First-principles data

Q: What does WC give for ordered Mg₀.₅Zn₀.₂₅Hg₀.₂₅S₀.₂₅Se₀.₇₅ (Pm) (remark: doubtful: it includes the strain energy of another functional's geometry)?
A: The mixing energy relative to Mg₃HgSSe₃ and Zn₃HgSSe₃ in the Pm structure is -8.461 meV per atom.